Computed values

1. amorphous In-Ga-Zn oxide (In:Ga:Zn = 1:4:1), O atom (bonded to 3 Ga at 1.86 to 1.95 Å), defect-free, quenched sample 8: LAK on r2SCAN geometries (remark: such values missed their lab check; a learned potential made the glass) C_Q (e²qQ/h) of ¹⁷O 5.75 MHz
2. amorphous Ga-Zn oxide (Ga:Zn = 5:1), O atom (bonded to 3 Ga; 2.61 Å from the defect) at interstitial H (charge -1; as H on metal; nearest metals Ga at 1.6 Å, Ga at 1.7 Å, Ga at 2.8 Å, Ga at 3.0 Å and Ga at 3.1 Å): LAK on r2SCAN geometries (remark: such values missed their lab check; a learned potential made the glass; usually not the lowest form at this charge) C_Q (e²qQ/h) of ¹⁷O 5.27 MHz
3. glassy Ga2O3, O atom (bonded to 3 Ga; 3.27 Å from the defect) at an O vacancy holding one H (charge +1; as H on metal; the missing O was bonded to 3 Ga; nearest metals Ga at 1.8 Å, Ga at 2.1 Å, Ga at 2.4 Å, Ga at 3.2 Å and Ga at 3.5 Å): LAK on r2SCAN geometries (remark: such values missed their lab check; a learned potential made the glass) C_Q (e²qQ/h) of ¹⁷O 6.02 MHz
4. amorphous gallium-zinc oxide (1:2 Ga:Zn), O atom (bonded to 2 Ga and 2 Zn; 1.85 Å from the defect) at an O vacancy holding one H (charge -1; as H on metal; the missing O was bonded to 3 Ga; nearest metals Ga at 1.5 Å, Ga at 1.9 Å, Ga at 2.0 Å, Zn at 2.5 Å and Zn at 3.4 Å): LAK on r2SCAN geometries (remark: such values missed their lab check; a learned potential made the glass; it may ionize in a larger cell; metals trap two of the electrons, and in HSE06 such forms are almost never as stable as charge +1) C_Q (e²qQ/h) of ¹⁷O 2.57 MHz
5. amorphous In-Ga-Zn oxide (In:Ga:Zn = 4:1:1), O atom (of a hydroxyl; neighbours In at 2.25 Å (which has 6 O), In at 2.36 Å (6 O), In at 2.37 Å (4 O); H at 0.999 Å; 1.0 Å from the defect) at interstitial H (charge -1; as a hydroxyl; nearest metals In at 2.6 Å, In at 2.6 Å, In at 2.7 Å, Ga at 3.1 Å and In at 3.1 Å): r2SCAN (remark: such values missed their lab check; a learned potential made the glass; metals trap two of the electrons, and in HSE06 such forms are almost never as stable as charge +1; includes a lasting rearrangement of the glass) C_Q (e²qQ/h) of ¹⁷O -3.94 MHz, quadrupolar asymmetry parameter ηQ 0.81
6. amorphous indium-gallium oxide (1:2 In:Ga), O atom (bonded to 2 In and 1 Ga at 1.87 to 2.15 Å), quenched structure 8, no defects: LAK on r2SCAN geometries (remark: such values missed their lab check; a learned potential made the glass) C_Q (e²qQ/h) of ¹⁷O 4.78 MHz
7. amorphous indium-zinc oxide (1:3 In:Zn), O atom (of a hydroxyl; neighbours Zn at 2.04 Å (which has 4 O), Zn at 2.05 Å (4 O), In at 2.21 Å (6 O); H at 1.005 Å; 1.01 Å from the defect) at interstitial H (charge +1; as a hydroxyl; nearest metals Zn at 2.3 Å, Zn at 2.4 Å, In at 2.7 Å, Zn at 2.9 Å and Zn at 3.2 Å): HSE06 on r2SCAN geometries (remark: such values missed their lab check; a learned potential made the glass; includes a lasting rearrangement of the glass) C_Q (e²qQ/h) of ¹⁷O -3.85 MHz, quadrupolar asymmetry parameter ηQ 0.53
8. amorphous indium-gallium oxide (1:5 In:Ga), O atom (bonded to 1 In and 2 Ga; 2.47 Å from the defect) at an O vacancy (charge +2; the missing O was bonded to 1 In and 2 Ga; nearest metals In at 2.3 Å, Ga at 2.5 Å, Ga at 2.9 Å, Ga at 3.1 Å and Ga at 3.3 Å): HSE06 on r2SCAN geometries (remark: such values missed their lab check; a learned potential made the glass; includes a lasting rearrangement of the glass) C_Q (e²qQ/h) of ¹⁷O 6.47 MHz
9. amorphous InGaZnO_x (In/Ga/Zn molar ratio 3/1/1), O atom (bonded to 1 In, 1 Ga and 1 Zn; 3.62 Å from the defect) at interstitial H (charge +1; as a hydroxyl; nearest metals In at 2.5 Å, Ga at 2.6 Å, Zn at 2.6 Å, In at 2.6 Å and In at 2.7 Å): LAK on r2SCAN geometries (remark: such values missed their lab check; a learned potential made the glass) C_Q (e²qQ/h) of ¹⁷O 4.21 MHz
10. amorphous gallium-zinc oxide (2:1 Ga:Zn), O atom (bonded to 1 Ga and 3 Zn at 1.89 to 2.12 Å), quenched structure 3, no defects: r2SCAN with semicore states (remark: such values missed their lab check; a learned potential made the glass) C_Q (e²qQ/h) of ¹⁷O -1.56 MHz
11. amorphous InGaZnO_x (In/Ga/Zn molar ratio 1/2/1), O atom (bonded to 1 In and 2 Ga; 3.14 Å from the defect) at an O vacancy (charge 0; the missing O was bonded to 1 In, 1 Ga and 1 Zn; nearest metals Ga at 1.7 Å, In at 1.8 Å, Zn at 1.9 Å, Ga at 3.7 Å and In at 4.0 Å): HSE06 on r2SCAN geometries (remark: such values missed their lab check; a learned potential made the glass) C_Q (e²qQ/h) of ¹⁷O 5.09 MHz
12. glassy In2O3, O atom (bonded to 4 In; 2.78 Å from the defect) at interstitial H (charge +1; as a hydroxyl; nearest metals In at 2.4 Å, In at 2.7 Å, In at 2.7 Å, In at 2.8 Å and In at 2.8 Å): LAK on r2SCAN geometries (remark: such values missed their lab check; a learned potential made the glass) C_Q (e²qQ/h) of ¹⁷O 3.37 MHz
13. amorphous In-Ga-Zn oxide (In:Ga:Zn = 4:2:3), O atom (bonded to 2 In, 1 Ga and 1 Zn; 2.66 Å from the defect) at an O vacancy with one H 3.4 Å away (charge -1; as H on metal; the missing O was bonded to 1 In, 1 Ga and 2 Zn; the metals nearest to the vacant site are In at 1.4 Å, In at 2.1 Å, In at 2.1 Å, Zn at 3.0 Å and Ga at 3.4 Å): LAK on r2SCAN geometries (remark: such values missed their lab check; a learned potential made the glass; metals trap two of the electrons, and in HSE06 such forms are almost never as stable as charge +1) C_Q (e²qQ/h) of ¹⁷O 1.99 MHz
14. amorphous InGaZnO_x (In/Ga/Zn molar ratio 1/3/6), O atom (bonded to 4 Zn; 2.98 Å from the defect) at an O vacancy (charge +2; the missing O was bonded to 2 Ga and 2 Zn; nearest metals Zn at 2.1 Å, Ga at 2.5 Å, Zn at 2.5 Å, Ga at 3.3 Å and Ga at 3.3 Å): LAK on r2SCAN geometries (remark: such values missed their lab check; a learned potential made the glass; includes a lasting rearrangement of the glass) C_Q (e²qQ/h) of ¹⁷O -2.40 MHz
15. amorphous In-Zn oxide (In:Zn = 2:1), O atom (bonded to 2 In and 2 Zn; 3.74 Å from the defect) at an O vacancy holding one H (charge -1; as H on metal; the missing O was bonded to 3 In; nearest metals In at 1.7 Å, In at 2.3 Å, In at 2.5 Å, In at 3.0 Å and In at 3.0 Å): HSE06 on r2SCAN geometries (remark: such values missed their lab check; a learned potential made the glass; the structure isn't a minimum in HSE06; it may ionize in a larger cell; metals trap two of the electrons, and in HSE06 such forms are almost never as stable as charge +1) C_Q (e²qQ/h) of ¹⁷O 3.79 MHz
16. amorphous Ga-Zn oxide (Ga:Zn = 1:1), O atom (bonded to 2 Ga and 2 Zn; 3.30 Å from the defect) at an O vacancy holding one H (charge -1; as H on metal; the missing O was bonded to 1 Ga and 2 Zn; nearest metals Ga at 1.7 Å, Zn at 2.0 Å, Zn at 2.3 Å, Zn at 2.8 Å and Ga at 3.6 Å): LAK on r2SCAN geometries (remark: such values missed their lab check; a learned potential made the glass; it may ionize in a larger cell; metals trap two of the electrons) C_Q (e²qQ/h) of ¹⁷O -1.70 MHz